DFT results

Sr2CuF8 (space group C2/m) by r2SCAN0 => magnetic moment 0.09 μB/atom
MoInO4 (space group Cmmm), (010) surface, 13.6 Å film by vdW-DF-C09 => magnetic moment 0.13 μB/atom
VSnO$_4$ (space group I4$_1$md, No. 109) by HSE06 => magnetic moment 0.17 μB/atom
ZnVO3 (space group Pnma), (001) surface, 10.1 Å film by r2SCAN => magnetic moment 0.20 μB/atom
GdFe$_2$B$_2$ (space group I4/mmm, No. 139), (100) surface plane, thickness t = 3.6 Å by PBEsol+SOC => magnetic moment 2.12 μB/atom
IrNi5 (space group P-62m), (10-10) surface, 15.0 Å film by HSE06 => magnetic moment 0.92 μB/atom
half-Heusler TmNiSb, (110) surface plane, thickness t = 4.4 Å by r2SCAN (remark: doubtful: the cell isn't fully relaxed) => magnetic moment 0.62 μB/atom
ZrCoC (space group P-62m) by r2SCAN+rVV10 => magnetic moment 0.39 μB/atom
Mn$_4$CoAl$_5$ (space group P4/mmm, No. 123) by PBEsol => magnetic moment 0.89 μB/atom
FeCo$_4$ (space group I4/m, No. 87), (101) surface plane, thickness t = 7.6 Å by TASK => magnetic moment 2.23 μB/atom
MnFe3PtPd, (110) film, about 8 Å thick (on the ordered crystal's own axes), with Ti for the outermost Mn by r2SCAN (remark: doubtful) => magnetic moment 1.77 μB/atom
HfCrRuAl (space group F$\bar{4}$3m, No. 216) by r2SCAN+SOC => magnetic moment 0.75 μB/atom
MnFe$_6$Al$_5$ (space group Cmmm, No. 65) by SCAN+rVV10 (remark: doubtful) => magnetic moment 0.39 μB/atom
Co2PtSi2 (space group P4/mbm), (100) surface, 9.9 Å film by r2SCAN => magnetic moment 0.23 μB/atom
La$_3$Co$_3$Sb (space group P6$_3$/m, No. 176), (0001) surface plane, thickness t = 4.2 Å by PBEsol => magnetic moment 0.00 μB/atom
ZrCrMo$_5$P$_4$ (space group Amm2, No. 38) by r2SCAN => magnetic moment 0.24 μB/atom
LaIrCoO6 (space group P312), (11-20) surface, 7.6 Å film by PBEsol => magnetic moment 0.18 μB/atom
CeIr$_2$Sn$_2$ (space group P4/nmm, No. 129) by LDA => magnetic moment 0.13 μB/atom
Ni$_3$Fe (space group R$\bar{3}$m, No. 166), (11$\bar{2}$0) surface plane, thickness t = 7.4 Å by r2SCAN => magnetic moment 1.30 μB/atom
Ni$_3$In (space group I4/mmm, No. 139), (100) surface plane, thickness t = 3.8 Å by vdW-DF-C09 => magnetic moment 0.27 μB/atom
Ir$_4$Co, slab model of the (0001) surface, thickness ≈ 11 Å, indexed as {111} in the underlying cubic cell by MS1 => magnetic moment 0.40 μB/atom
Y$_2$FeNiGe$_4$ (space group Amm2, No. 38), (010) surface plane, thickness t = 6.1 Å by PBEsol (remark: doubtful) => magnetic moment 0.13 μB/atom
Fe2PdNi2 (space group P4/mbm) by PBEsol+SOC => magnetic moment 1.47 μB/atom
NpPd$_2$Ge$_2$ (space group I4/mmm, No. 139), (100) surface plane, thickness t = 4.1 Å by LDA => magnetic moment 0.83 μB/atom
Mn$_5$Ga$_6$ (space group Immm, No. 71), (010) surface plane, thickness t = 9.2 Å by BEEF-vdW => magnetic moment 1.43 μB/atom
CmCl$_3$ (space group P6$_3$/m, No. 176), (0001) surface plane, thickness t = 8.2 Å by PBEsol+U => magnetic moment 1.75 μB/atom
Mn2O8SSe (space group Amm2) by PBEsol => magnetic moment 0.83 μB/atom
MnCo4 (space group I4/m), (110) surface, 7.7 Å film by r2SCAN => magnetic moment 2.25 μB/atom
FrCrSe$_2$ (space group R3m, No. 160), (11$\bar{2}$0) surface plane, thickness t = 7.7 Å by r2SCAN+SOC => magnetic moment 0.75 μB/atom
HfVS$_2$Se$_2$ (space group Cm, No. 8), nanosheet, 1 layer thick by r2SCAN+D3(BJ)-ATM => magnetic moment 0.19 μB/atom
CoTeMoO$_6$ (space group P2$_1$2$_1$2, No. 18) by HSE06 (remark: not the ground state) => magnetic moment 0.33 μB/atom
CoCrO4 (space group Cmcm), (110) surface, 13.4 Å film by r2SCAN (remark: doubtful: the cell isn't fully relaxed) => magnetic moment 0.61 μB/atom